Simulation summary

When K₂Cu₂SeS (C2/m) is calculated with DFT-LDA (remark: doubtful: it includes the strain energy of another functional's geometry), the enthalpy of mixing ΔH_mix from the P63/mmc end members KCuSe and KCuS is 2.604 meV/atom.